First-principles data

According to transition-state theory on optB88-vdW//r2SCAN+rVV10, the reaction [C4H12NSi]* + Mo(PhEt)2 → [C4H12NSi]Mo(PhEt)* + PhEt (Mo(PhEt)2 = bis(ethylbenzene)molybdenum) at a full inhibitor layer of bis(dimethylamino)dimethylsilane (bound by SiMe2(NMe2)2 + H* → SiC4H12N* + C2H7N; 1.8 per nm²) on amorphous Al2O3 with 7.2 OH per nm² (1.11 nm² cell, gas at 10 Pa) (remark: not checked against measurements; from a constrained structure, not a true saddle; one patch of a glass that a learned potential made; the slab has a lower form; with estimated vibrations) has a log10 γ (γ = reaction probability per collision) at 250 °C of -20.2. According to transition-state theory on HSE06-D3(BJ)//r2SCAN+rVV10, the reaction [C2H3O2]* + Mo(C6H6)2 → [C2H3O2]Mo(C6H6)* + C6H6 at a full inhibitor layer of acetic acid (bound by AcOH + OH* → C2H3O2* + H2O; 3.4 per nm²) on amorphous SiO2 film surface with an areal OH density of 4.1/nm² (1.45 nm² cell, gas at 10 Pa) (remark: not checked against measurements; a structure isn't fully relaxed; from a constrained structure, not a true saddle; one patch of a glass that a learned potential made; the slab has a lower form; with estimated vibrations) has a log10 γ (γ = reaction probability per collision) at 250 °C of -19.2. At the transition-state theory with Eckart tunneling on ωB97M-V//ωB97X-D3(BJ) level, the gas-phase oxidative addition Mo(CH2CHCH2)Cp(CO) + NH3 → MoH(CH2CHCH2)(NH2)Cp(CO) (remark: this method missed its lab check on rates; may be far slower at low pressure) shows a log10 of the fraction of collisions leading to reaction at 100 °C (high-pressure limit) of -10.6, a log10 of the fraction of collisions leading to reaction at 200 °C (high-pressure limit) of -9.5, a log10 of the fraction of collisions leading to reaction at 300 °C (high-pressure limit) of -8.7 and a log10 of the fraction of collisions leading to reaction at 400 °C (high-pressure limit) of -8.0. At the transition-state theory on rev-vdW-DF2//r2SCAN+rVV10 level, the reaction MoCl4* + H2 → MoHCl3* + HCl on TiN(111), with a full layer of O in the places of the next N, and H on one O in three, carrying the product of O-H* + MoCl5 → O-MoCl4* + HCl (0.93 nm² cell, gas at 10 Pa) (remark: not checked against measurements; a higher saddle may lie on the way; an unconfirmed saddle; from a constrained structure, not a true saddle; the precursor's own reaction is doubtful) shows a log10 γ (γ = reaction probability per collision) at 250 °C of -11.9.